monoclinic PbAg2I4 [#12] by LAK (remark: doubtful: it includes the strain energy of another functional's geometry) → formation energy from the elements -0.72 eV per atom
tetragonal InNaI4 [#82] by PET-OMat-S+D3(BJ) (machine-learned potential) → formation energy from the elements -1.02 eV per atom
B5N3P2 [Cm] by HSE → formation energy from the elements -0.52 eV per atom
BaSn3Pd [I4mm] by HSE → formation energy from the elements -0.72 eV per atom
orthorhombic SnGe3O8 [#65] by GGA-PBEsol → formation energy from the elements -1.72 eV per atom
monoclinic Co4Ca4BCSi2 [#12] by r2SCAN+rVV10 → formation energy from the elements -0.27 eV per atom
tetragonal Ga3Al3Ni2Ru4 [#139] by OFR2 → formation energy from the elements -0.50 eV per atom
rhombohedral SnZrVSe6 [#146] by RPA@r2SCAN → formation energy from the elements -0.81 eV per atom
hexagonal RhLaAs [#194] by GGA-PBEsol → formation energy from the elements -1.12 eV per atom
monoclinic Al4PdIr [#12] by GGA-PBEsol → formation energy from the elements -0.65 eV per atom
Co2GaAl [P4/mmm] by optB88-vdW → formation energy from the elements -0.40 eV per atom
monoclinic AlGa3NAs3 [#8] by LDA → formation energy from the elements -0.36 eV per atom